With PBEsol + Landauer transport, we obtain for Si at the (10-13)[1-210] symmetric tilt grain boundary in hcp Ru (substituting for Ru, 4.5 solute atoms per nm²) (remark: the same calculation in r2SCAN missed its lab check on pure metals' clean boundaries; may not be converged) a ΔRA relative to the clean boundary of 0.338 fΩ m², an area-specific resistance of 0.658 fΩ m², a mean electron reflection probability of 53.5 % and a Landauer–Büttiker conductance per unit area of 0.8137 ×10¹⁵ S/m².
Calculations on interstitial O at the asymmetric 48.9° grain boundary (1 -4 0)/(-10 -2 7) (Σ51) in bcc Mo (site ranked 1 of 121 from the most stable by a learned potential, 0.81 solute atoms per nm²) with r2SCAN + Landauer transport (remark: this method missed its lab check on pure metals' clean boundaries) yield a ΔRA relative to the clean boundary of 0.052 fΩ m², an area-specific resistance of 1.07 fΩ m², a ⟨R⟩ for electrons impinging from the (1 4̄ 0) grain of 57.6 %, a ⟨R⟩ for electrons impinging from the (1̄0 2̄ 7) grain of 55.4 % and a Landauer–Büttiker conductance per unit area of 0.5277 ×10¹⁵ S/m².
With r2SCAN + Landauer transport, we obtain for S at the Σ5 (310)[001] symmetric tilt grain boundary of Cu (fcc) (substituting for Cu, 1.24 solute atoms per nm²) (remark: this method missed its lab check on pure metals' clean boundaries) a ΔRA relative to the clean boundary of 0.146 fΩ m², an area-specific resistance of 0.299 fΩ m², a mean electron reflection probability of 25.5 % and a Landauer–Büttiker conductance per unit area of 0.8526 ×10¹⁵ S/m².